DFT results

amorphous SiO2 surface bearing 4.1 OH groups per nm², reaction O-H* + O-Ru(EtCp)* → (O)2Ru* + EtCpH (later ligand exchange; following O-H* + Ru(EtCp)(dmpd) → O-Ru(EtCp)* + Hdmpd; the grafted Ru is bonded to one O and one OH of the surface; dmpd = 2,4-dimethylpentadienyl), lateral cell area of 1.45 nm²
functional: transition-state theory on rev-vdW-DF2//r2SCAN+rVV10
remark: r2SCAN+rVV10 missed its lab check on barriers; a spin crossing wasn't calculated; may be largely strain; one patch of a glass that a learned potential made; the products lie above the transition state
log10 of the rate constant of crossing the barrier in s⁻¹ (100 °C): 2.7
log10 of the rate constant of crossing the barrier in s⁻¹ (200 °C): 4.8
log10 of the rate constant of crossing the barrier in s⁻¹ (300 °C): 6.2
log10 of the rate constant of crossing the barrier in s⁻¹ (400 °C): 7.2